- additional potassium atom in the amorphous WSi2 matrix, largest-void insertion with ionic relaxation, mean of the per-site values: r2SCAN meta-GGA (remark: this method missed its lab check; a learned potential made the glass; other atoms move most in some hops; some hops end in hardly any well; some hops don't start from their lowest state; single hops understate the barrier to diffusion) minimum single-hop barrier 1.02 eV, E_sol at the TS of the minimum-barrier hop (vs. bulk K) 3.92 eV
- additional yttrium atom in the amorphous ZrB2 matrix, largest-void insertion with ionic relaxation, mean of the per-site values: r2SCAN meta-GGA (remark: this method missed its lab check; a learned potential made the glass; the glass settled further at some sites; single hops understate the barrier to diffusion) minimum single-hop barrier 2.51 eV, E_sol at the TS of the minimum-barrier hop (vs. bulk Y) 3.93 eV
- additional platinum atom in the amorphous Ru50Ti50 matrix, largest-void insertion with ionic relaxation, mean of the per-site values: RPBE on r²SCAN geometries (remark: the same calculation in r2SCAN missed its lab check; a learned potential made the glass; single hops understate the barrier to diffusion) minimum single-hop barrier 1.03 eV
- an extra B atom in amorphous Ti47N33O20, relaxed from the largest voids, mean over sites: r2SCAN meta-GGA (remark: this method missed its lab check; a learned potential made the glass; some hops don't start from their lowest state; single hops understate the barrier to diffusion) minimum single-hop barrier 1.15 eV, E_sol at the TS of the minimum-barrier hop (vs. bulk B) 1.96 eV
- an extra Si atom in amorphous Ni50Ta50, relaxed from the largest voids, mean over sites: RPBE on r²SCAN geometries (remark: the same calculation in r2SCAN missed its lab check; a learned potential made the glass; other atoms move most in some hops; single hops understate the barrier to diffusion) minimum single-hop barrier 1.03 eV
- additional beryllium atom in the amorphous Ni60Nb40 matrix, largest-void insertion with ionic relaxation, mean of the per-site values: r2SCAN meta-GGA (remark: this method missed its lab check; a learned potential made the glass; other atoms move most in some hops; single hops understate the barrier to diffusion) minimum single-hop barrier 1.15 eV
- additional niobium atom in the amorphous W39Si23N38 matrix, largest-void insertion with ionic relaxation, mean of the per-site values: r2SCAN meta-GGA (remark: this method missed its lab check; a learned potential made the glass; the glass settled further at some sites; other atoms move most in some hops; single hops understate the barrier to diffusion) minimum single-hop barrier 1.84 eV
- additional tantalum atom in the amorphous Ti38B25N37 matrix, largest-void insertion with ionic relaxation, mean of the per-site values: r2SCAN meta-GGA (remark: this method missed its lab check; a learned potential made the glass; the glass settled further at some sites; single hops understate the barrier to diffusion) minimum single-hop barrier 2.52 eV, E_sol at the TS of the minimum-barrier hop (vs. bulk Ta) 2.30 eV
- an extra Y atom in amorphous Ta50N32O18, relaxed from the largest voids, mean over sites: RPBE on r²SCAN geometries (remark: the same calculation in r2SCAN missed its lab check; a learned potential made the glass; other atoms move most in some hops; single hops understate the barrier to diffusion) minimum single-hop barrier 1.65 eV, E_sol at the TS of the minimum-barrier hop (vs. bulk Y) -0.06 eV
- additional boron atom in the amorphous TaC matrix, largest-void insertion with ionic relaxation, mean of the per-site values: RPBE on r²SCAN geometries (remark: the same calculation in r2SCAN missed its lab check; a learned potential made the glass; the glass settled further at some sites; single hops understate the barrier to diffusion) minimum single-hop barrier 0.79 eV, E_sol at the TS of the minimum-barrier hop (vs. bulk B) 0.98 eV
- additional potassium atom in the amorphous Mo2C matrix, largest-void insertion with ionic relaxation, mean of the per-site values: RPBE on r²SCAN geometries (remark: the same calculation in r2SCAN missed its lab check; a learned potential made the glass; single hops understate the barrier to diffusion) minimum single-hop barrier 3.91 eV, E_sol at the TS of the minimum-barrier hop (vs. bulk K) 8.45 eV
- additional sodium atom in the amorphous Ru80P20 matrix, largest-void insertion with ionic relaxation, mean of the per-site values: PBEsol on r²SCAN geometries (remark: the same calculation in r2SCAN missed its lab check; a learned potential made the glass; other atoms move most in some hops; single hops understate the barrier to diffusion) minimum single-hop barrier 2.07 eV